First-principles data

[HSE06] Ca3GeSe4 (Pmn21): calculated energy gap = 1.5 eV
[r²SCAN] ZnBe3Te4 (P-4m2): low-frequency dielectric constant = 9
[r²SCAN+D4 with spin-orbit coupling] AuOBr (P2_1/c), element: Br: Vzz(Br) = 70.68 10²¹ V/m², EFG asymmetry parameter η at Br = 0.14, ⁷⁹Br quadrupolar coupling constant CQ = 527.6 MHz, ⁷⁹Br NQR frequency = 264.7 MHz
[r²SCAN] CaTaN2 (P63/mmc) (remark: the magnetic order is undecided): net magnetic moment μ = 0.1 μ_B/atom
[r²SCAN] RhPdSi (P-62m): spectrally averaged (700–1350 nm) volume-normalised absorption of a small nanosphere in water = 6.0 μm² per μm³, spectrally averaged (400–700 nm) volume-normalised absorption of a small nanosphere in water = 17.7 μm² per μm³
[r²SCAN, from the optical spectrum] 1T-TiTe2: intraband plasma frequency = 2.38 eV
[HSE06] NaOCN (R3m): calculated energy gap = 5.9 eV
[GGA-PBE] Ba3NTe (P6_3/mmc): transport spin polarisation Pt (negative for minority spin) = 23 %, maximum-to-median ratio of the three principal plasma frequencies = 1.0
[r²SCAN+U, of the electrons alone, at long wavelengths] LiCoO2 (P-3m1): birefringence = 0.507, index of refraction (n) = 2.300
[r²SCAN] Zr2Re6Pt (Immm): mean atomic volume = 16 Å3/atom
[r²SCAN, from the Fermi surface] Mn3GeH (Pm-3m): average Drude plasma frequency = 3.08 eV
[r²SCAN] Ba2Ca(BO3)2 (C2/m): modulus of rigidity (G) = 38 GPa, elastic modulus (E) = 99 GPa
[GGA-PBEsol] Li3Cu2Al (P-3m1): ω_log = 16.2 meV, intrinsic London penetration depth = 33 nm, intrinsic coherence length ξ0 = 1073 nm, λ⟨ω²⟩ = 284 meV²
[r²SCAN] CeZr2O6 (Pca2_1): formation energy = -3.7 eV atom⁻¹
[HSE06] Rb4CdBr6 (R-3c): calculated energy gap = 4.5 eV
[r²SCAN+rVV10] KLa3O2N2 (Cm): decomposition energy (negative if stable) = 0 meV atom⁻¹
[r²SCAN+rVV10] Ba3SnS4 (R3m): mean atomic volume = 31 Å3/atom
[r²SCAN] Ga2GeS5 (Imm2): formation energy = -0.6 eV atom⁻¹
[r²SCAN+D4] AgCuI2 (F-43m): net magnetic moment μ = 0.0 μ_B/atom
[r²SCAN] YAu2Al2 (I4/mmm): mean atomic volume = 20 Å3/atom
[HSE06] Rb2TaSbO6 (Fm-3m): calculated energy gap = 3.9 eV
[GGA-PBEsol] β-SrCN2: low-frequency dielectric constant = 8
[r²SCAN, for one domain at 0 K] RbPbF3 (R3c): absolute value of the piezoelectric charge constant d33 along the c axis = 11.6 pC/N
[r²SCAN] RuZn3 (P63/mmc): formation energy = -0.1 eV atom⁻¹